First-principles data

Q: What does PBEsol give for neutral nickel on the iron site (NiFe) (next to 4 Ni and 8 Pt) in Fe₂Pt₃Ni₃ in P4̄m2 (under -2% of biaxial strain in the (001) plane, 32-atom cell)?
A: The density of states within about 0.4 eV of the Fermi energy is 1.010 states/eV per atom, the spin polarization near the Fermi level is -35.55 %, the total spin moment m_s of the cell is 33.64 Bohr magnetons and the maximum site-projected spin moment is 2.997 Bohr magnetons.

Task: estimate the TPSS result for V₃Al₃Bi₂Sb in C2 (remark: doubtful: it includes the strain energy of another functional's geometry).
Answer: ΔH_mix relative to VAlBi (P3112) and VAlSb (P3112) 8.026 meV/atom

Task: estimate the r2SCAN result for rock-salt ZrN in Fm-3m.
Answer: compression modulus 264 GPa
Experiment gives it a bulk modulus of 248 GPa.

Q: What does PBEsol give for the (10-10) surface of wurtzite ZnO in P63mc (14.2 Å film)?
A: The surface formation energy is 1.3 J/m².

Task: estimate the PBE result for the (001) surface of WMo₂ in Fmmm (6.7 Å film).
Answer: mean nearest-neighbour (NN) spacing 2.680 Å, extent of the slab's atomic coordinates along the surface normal 4.323 Å and minimum interatomic distance 2.680 Å

Task: estimate the SevenNet-0 (machine-learned potential) result for Ta₂NbVN₄ in Amm2.
Answer: compression modulus 341 GPa

Task: estimate the PBEsol result for SiGe2N4 in Imma.
Answer: volume 9 Å^3/atom

Task: estimate the SevenNet-0 (machine-learned potential) result for Pb₃Sn₃S₃Te₂Se in Cm.
Answer: volume 29 Å^3/atom

Task: estimate the LDA result for the (101̄0) surface of hcp lead in P6₃/mmc (17.9 Å film).
Answer: calculated bandgap energy 0.0 eV
As measured, bulk Pb (Fm-3m) has a band gap of 0 eV (a metal, no gap).

Q: What does LDA give for the (10-11) surface of PdCo2Si6 in P-3m1 (6.2 Å film)?
A: The surface formation energy is 1.4 J/m².

Task: estimate the PBE result for the (112̄0) surface of ordered AlP₀.₅As₀.₅ in R3m (3.9 Å film).
Answer: E_vac − E_CBM 3.8 eV

Q: What does HSE06 give for LaScSi2O7 in C2?
A: The calculated widest gap in the density of states around E_F is 6.566 eV and the calculated occupied-unoccupied gap is 6.566 eV.

Task: estimate the r2SCAN+rVV10 result for the (110) surface of zinc-blende scandium nitride in F4̄3m (10.3 Å film).
Answer: ionisation energy 3.8 eV

Q: What does MACE-MPA-0 (machine-learned potential) give for ordered Ga₀.₆Al₀.₄As₀.₄Sb₀.₆ in Cm?
A: The lowest ω_opt(Γ) (< 0 if imaginary) is 49.19 1/cm.

Task: estimate the PBEsol result for HfTa₂NbC₄ in C2/m.
Answer: density of states within about 0.2 eV of the Fermi energy 0.298 states/eV per atom, G_VRH 220.2 GPa, isotropic Young's modulus in the Voigt–Reuss–Hill (VRH) scheme 535.4 GPa, Poisson's ratio ν_H in the Hill approximation 0.216, isotropic aggregate V_P 6.949 km/s and S-wave velocity of the polycrystalline material 4.183 km/s

Q: What does rev-vdW-DF2 give for a neutral F interstitial in BN in P-6m2 (36-atom cell, N-rich)?
A: The ΔE_f is 0.2 eV.